With PBEsol, we obtain for a (111) slab of L12 Pd₃Au [Pm-3m, No. 221] (6.8 Å thick layer) a mean distance to the nearest neighbour of 2.762 Å, a distance between the film's outermost nuclei of 4.677 Å and a shortest distance between two atoms of 2.759 Å.

With r2SCAN+D3(BJ), we obtain for a freestanding sheet of rhombohedral WSTe [R3m, No. 160] (layer number N = 1) a mean distance to the nearest neighbour of 2.523 Å, a height between the outermost atoms of 3.370 Å and a lattice constant a of 3.349 Å.

Calculations on the (10-10) surface of PbCdS2 [R-3m] (3.5 Å film) with PBEsol yield a mean distance to the nearest neighbour of 2.508 Å, a distance between the film's outermost nuclei of 5.310 Å and a shortest distance between two atoms of 2.347 Å.

With PBE, we obtain for the (100) surface of ZnSnO3 [C2/m] (19.0 Å film) a mean distance to the nearest neighbour of 1.987 Å, a distance between the film's outermost nuclei of 17.02 Å and a shortest distance between two atoms of 1.927 Å.